According to r²SCAN+rVV10, single-layer MoSi2N4 supported on Ca2N has a W_ad (unrelaxed) of 0.842 J/m2, an interfacial separation d_int of 2.525 Å, a work function Φ of the contact of 3.656 eV and a change in E_vac after adding the 2D layer of -0.422 eV.
At the a dielectric-dependent hybrid with spin–orbit coupling level, Sr0.5Pb0.5TiO3/CaZr0.5Ti0.5O3 on K0.5Na0.5TaO3(001) (remark: this method failed a lab check: barrier for electrons) shows an electron barrier from Sr0.5Pb0.5TiO3 into CaZr0.5Ti0.5O3 of 0.974 eV.
At the r²SCAN level, V2C on AlAs(110) shows an interface energy of 1.78 J/m2.
At the r²SCAN+rVV10 level, a film of trigonal Ta2C(0001) on hexagonal Re(0001) shows an ideal work of separation of 5.82 J/m2, a minimum distance across the interface d_min of 2.63 Å and a contact potential difference Φ(Ta2C) − Φ(Re) of -0.04 eV.
At the HSE06 with spin–orbit coupling level, In0.5Ga0.5As0.6875Sb0.3125/In0.8125Al0.1875As on InP(001) shows an electron barrier from In0.5Ga0.5As0.6875Sb0.3125 into In0.8125Al0.1875As of -0.061 eV, a hole barrier from In0.5Ga0.5As0.6875Sb0.3125 into In0.8125Al0.1875As of 0.450 eV, a calculated energy gap of In0.5Ga0.5As0.6875Sb0.3125 of 0.362 eV and a calculated energy gap of In0.8125Al0.1875As of 0.751 eV.
According to r²SCAN+rVV10, a film of bcc V(110) on orthorhombic NiGe(011) has an ideal work of separation of 3.77 J/m2, a minimum distance across the interface d_min of 2.39 Å and a contact potential difference Φ(V) − Φ(NiGe) of 0.02 eV.
At the r²SCAN with HSE06 band edges level, TaNi3 on BP(001) (remark: this method failed its lab check) shows an E_c − E_F at the interface of 1.16 eV and an E_F − E_v at the interface of 0.79 eV.
At the r²SCAN with HSE06 band edges level, the ZnO(10-10)–Ti2AlC interface (remark: this method failed its lab check) shows an E_c − E_F at the interface of -0.10 eV and an E_F − E_v at the interface of 2.60 eV.
According to r²SCAN+rVV10 with HSE06 band edges, trigonal PtS2(0001) with a L12 ScRh3(111) overlayer (remark: this method failed a lab check: a barrier's change between two metals on one substrate) has an E_c − E_F at the interface of 0.64 eV and an E_F − E_v at the interface of 0.56 eV.
According to r²SCAN+rVV10, Pmc21 ScAlN2(010) [wurtzite (10-10)] on R-3m SrZrN2(10-14) has an ideal work of separation of 1.48 J/m2, a minimum distance across the interface d_min of 2.28 Å and an interfacial dipole of 0.57 eV.
According to r²SCAN, the 6H-SiC(000-1)–Tb interface has an interface energy of 0.15 J/m2.
According to r²SCAN+rVV10, a film of cubic ScS(100) on α-MoB(001) has an ideal work of separation of 1.83 J/m2, a minimum distance across the interface d_min of 2.34 Å and a contact potential difference Φ(ScS) − Φ(MoB) of -1.91 eV.
According to dielectric-dependent PBE0, the interface between Ga0.7Y0.3O1.5 and GaAs (remark: a learned potential made the glass; this method failed its lab check) has a calculated E_g,ins of 5.211 eV.
At the r²SCAN with HSE06 band edges level, WP2 on H-terminated diamond(001) (remark: this method failed its lab check) shows an E_c − E_F at the interface of 4.89 eV and an E_F − E_v at the interface of 0.41 eV.
According to r²SCAN+rVV10, Pm-3m CoAl(111) on P-3m1 SrMg2Bi2(0001) has a minimum distance across the interface d_min of 2.50 Å and an interfacial dipole of 1.34 eV.
At the r²SCAN+rVV10 level, a film of pyrochlore La2Zr2O7(110) on tetragonal CuInS2(110) shows an ideal work of separation of 0.73 J/m2, a minimum distance across the interface d_min of 2.04 Å and an interfacial dipole of -1.48 eV.
According to HSE, the tetragonal CuInSe2(101)/tetragonal ZnGeAs2(101) heterojunction, lattice match 2 (remark: this method missed its lab check) has a hole barrier from CuInSe2 into ZnGeAs2 of -0.19 eV and an electron barrier from ZnGeAs2 into CuInSe2 of -0.50 eV.
According to r²SCAN+rVV10 with HSE06 band edges, HfO2(011) [Pbca] with a hexagonal V2AlC(0001) overlayer (remark: this method failed a lab check: a barrier's change between two metals on one substrate) has an E_c − E_F at the interface of 1.43 eV and an E_F − E_v at the interface of 4.58 eV.
At the r²SCAN+rVV10 level, CoAl(110) on a C(001) (diamond structure) substrate shows an equilibrium interface separation d_eq of 1.81 Å.
According to r²SCAN+rVV10 with HSE06 band edges, the tetragonal ThOS(001)/rhombohedral CdCl2(0001) heterojunction has a hole barrier from ThOS into CdCl2 of 2.21 eV and an electron barrier from CdCl2 into ThOS of -0.80 eV.
According to r²SCAN+rVV10 with HSE06 band edges, the rhombohedral CsGeI3(11-20)/tetragonal InGaSb2(001) [zincblende (100)] heterojunction has a hole barrier from CsGeI3 into InGaSb2 of -1.17 eV and an electron barrier from InGaSb2 into CsGeI3 of -0.22 eV.
According to r²SCAN, the AlN(0001)–Ta2AlC interface has an interface energy of 1.17 J/m2.
According to HSE, the interface of AlN on GaN(0001) has a hole barrier from AlN into GaN of -0.48 eV and an electron barrier from GaN into AlN of 1.39 eV.
According to r²SCAN, interfacial aluminum impurity on silicon lattice sites, Er3Si5(0001) on Si(111) (areal density 1.3 × 10¹⁴ cm⁻²) (remark: an idealized interface; this method failed its lab check) has an electron SBH of 0.33 eV and a Schottky barrier height for holes of 0.45 eV.
At the r²SCAN+rVV10 level, the CdPSe3/MoSe2 vdW heterojunction shows a binding energy between the layers of 14.80 meV/Å^2, an interface spacing of 3.537 Å and an interfacial dipole of -0.035 eV.
At the r²SCAN+rVV10 level, Fm-3m CdO(100) on R-3m RbSmO2(10-14) shows an ideal work of separation of 0.81 J/m2, a minimum distance across the interface d_min of 2.32 Å and an interfacial dipole of 1.40 eV.
At the r²SCAN+rVV10 with HSE06 band edges level, Cmc21 SrBi2Ta2O9(100) on P63/mmc CuAlO2(10-10) shows a hole barrier from SrBi2Ta2O9 into CuAlO2 of -1.88 eV and an electron barrier from CuAlO2 into SrBi2Ta2O9 of -1.64 eV.
According to r²SCAN+rVV10, a film of hexagonal BN(0001) on α-SnWO4(110) has an ideal work of separation of 0.23 J/m2, a minimum distance across the interface d_min of 2.58 Å and an interfacial dipole of -0.32 eV.
At the r²SCAN level, a crystalline IrNb/ZrO2 gate stack, interfacial oxygen 7 nm⁻² (remark: a learned potential made the glass; this method failed its lab check) shows a metal gate effective work function of 4.465 eV.
At the r²SCAN level, a crystalline NbZrN2/HfSiO4 gate stack, interfacial oxygen 7 nm⁻² (remark: a learned potential made the glass; this method failed its lab check) shows a metal gate effective work function of 5.107 eV.
At the r²SCAN level, AlLu on amorphous SiO2 (remark: a learned potential made the glass) shows a metal gate effective work function of 3.431 eV, a workfunction of the detached gate metal of 3.091 eV and a W_sep (unrelaxed) of 2.362 J/m2.
According to r²SCAN+rVV10 with HSE06 band edges, SiO2(101) [P41212] with a η′-Cu6Sn5(110) overlayer (remark: this method failed a lab check: a barrier's change between two metals on one substrate) has an E_c − E_F at the interface of 3.39 eV and an E_F − E_v at the interface of 4.16 eV.